First-principles data

Task: estimate the hybrid DFT (HSE06) result for O-vacancy defect near the interface of an amorphous Al$_2$O$_3$ film on amorphous InGaZn$_4$O$_7$ (6.4 Å into the amorphous InGaZn4O7 from interface 1) (remark: one site in one model; shallow levels aren't counted; a lower structure may be missing).
Answer: stable defect charge at E$_F$ − E$_V$ = 0, with E$_V$ that of a-InGaZn$_4$O$_7$ 2 e and charge state of lowest formation energy at the conduction band minimum of amorphous InGaZn$_4$O$_7$ 0.00 e